orthorhombic Ga₂SiSe (Pmm2) by DFT (PBEsol) → relative energy E_rel (reference: I-42d ordering) 15.56 meV per atom
CdSiAs2 (Pmn21) by MS-B86bl (remark: doubtful: it includes the strain energy of another functional's geometry) → relative energy E_rel (reference: I-42d ordering) 88.61 meV per atom
orthorhombic CuInS₂ (Aem2) by DFT (PBEsol) (remark: doubtful: it relaxed to a cell whose proportions differ from the given one's by over 8%) → relative energy E_rel (reference: I-42d ordering) 30.79 meV per atom
GaAlBi2 (Aem2) by DFT-LDA (remark: doubtful: it includes the strain energy of another functional's geometry) → relative energy E_rel (reference: I-42d ordering) -0.555 meV per atom
AgAlSe2 (Cm) by mBEEF (remark: doubtful: it includes the strain energy of another functional's geometry) → relative energy E_rel (reference: I-42d ordering) 184.8 meV per atom
Al2PAs (R3m) by GFN1-xTB (tight binding) → relative energy E_rel (reference: I-42d ordering) 5.068 meV per atom
MgHgTe2 (Pmn21) by r2SCAN meta-GGA → relative energy E_rel (reference: I-42d ordering) -2.543 meV per atom
orthorhombic LiAlO₂ (Aem2) by MS1 (remark: doubtful: it includes the strain energy of another functional's geometry) → relative energy E_rel (reference: I-42d ordering) 92.33 meV per atom
rhombohedral CuAlSe₂ (R3m) by DFT-LDA (remark: doubtful: it includes the strain energy of another functional's geometry) → relative energy E_rel (reference: I-42d ordering) 83.56 meV per atom
orthorhombic AgAlTe₂ (Amm2) by WC (remark: doubtful: it includes the strain energy of another functional's geometry) → relative energy E_rel (reference: I-42d ordering) 105.7 meV per atom
AgAlS2 (Ama2) by r2SCAN meta-GGA (remark: doubtful: it includes the strain energy of another functional's geometry) → relative energy E_rel (reference: I-42d ordering) 108.5 meV per atom
LiGaS2 (Pmn21) by PBE0 (remark: doubtful: it includes the strain energy of another functional's geometry) → relative energy E_rel (reference: I-42d ordering) 102.7 meV per atom